Simulation summary

InYS2 [R-3m] | LDA (remark: without LO-TO splitting) | top zone-centre optical mode 265 cm⁻¹
Ga2Al3PAs4 [Imm2] | PBEsol+D3 | theoretical direct band gap 1.399 eV
Cu4SSeTe2 [P3m1] | rMGGAC | density of states within about 0.2 eV of the Fermi energy 0.734 states/eV per atom
Mg2CdS2O [Cm] | MACE-MPA-0 (machine-learned potential) | average volume per atom 20.0 Å^3/atom
BaPbCdO2Cl2 [Cm] | PBEsol (remark: without LO-TO splitting) | top zone-centre optical mode 525 cm⁻¹
rock-salt ZnO [Fm-3m], uniaxial [001] strain of +1.5% | PBEsol | energy relative to the unstrained structure 0.888 meV per atom | uniaxial stress σ (positive in tension) 2.018 GPa
Zn4Hg2S5Se [R3m], (0001) in-plane biaxial strain of +2% | HSE06 | theoretical VBM–CBM gap 1.55 eV
GeSn3Te3Se [Amm2] | r2SCAN | E_form -0.23 eV per atom
rock-salt SrO [Fm-3m], uniaxial [111] strain of -2.4% | r2SCAN+D4 | lowest optical-branch frequency at the BZ center (negative for an imaginary mode) 220.2 cm⁻¹ | average high-frequency dielectric constant 3.528 | polarization-averaged long-wavelength refractive index 1.878 | optical birefringence (extraordinary minus ordinary) -0.010; vs measured: unstrained SrO (Fm-3m): electronic permittivity 3.3 (square of refractive index), refractive index 1.87 (at 589.3 nm, 293 K)
Nb3Ti3C4Si2 [P3m1] | vdW-DF-cx | density of states within about 0.4 eV of the Fermi energy 0.374 states/eV per atom
TiZr2HfO8 [Cmm2] | r2SCAN | average volume per atom 12.1 Å^3/atom
Sn2CuAuPd [P3m1] | HSE06 | density of states within about 0.2 eV of the Fermi energy 0.268 states/eV per atom
Ag2NaCl3 [I4/mmm] | r2SCAN | CBM effective mass 0.33 mₑ
Al2Ag2La [I4/mmm] | LDA | density of states within about 0.2 eV of the Fermi energy 0.633 states/eV per atom
MoWNbTa [I4/mmm], (001) in-plane biaxial strain of -0.5% | HSE06 | average volume per atom 16.5 Å^3/atom
Mo3S3Se2Te [P3m1], uniaxial [1-100] strain of +1.6% | PET-OMAD-S+D3(BJ) (machine-learned potential) | average volume per atom 18.1 Å^3/atom
CdCN2 [R-3m] | N12-SX | theoretical VBM–CBM gap 0.00 eV
RhNaK2I4Br2 [C2/m] | r2SCAN | theoretical VBM–CBM gap 1.61 eV
Cs4ClBr3 [Pm-3m] | vdW-DF2 | average volume per atom 49.1 Å^3/atom
Sn2ZrS5Se [P3m1] | rVV10 | average volume per atom 23.9 Å^3/atom
La4SnSe3 [I4/mmm], +0.8% uniaxial strain along [100] | HISS | average volume per atom 30.4 Å^3/atom
CdMgSe2 [I-42d] | r2SCAN | average volume per atom 27.5 Å^3/atom
SiGe [P-6m2] | MS1 | theoretical direct band gap 0.726 eV
YLa3O [Pm-3m] | PBEsol (remark: doubtful) | density of states within about 0.2 eV of the Fermi energy 0.840 states/eV per atom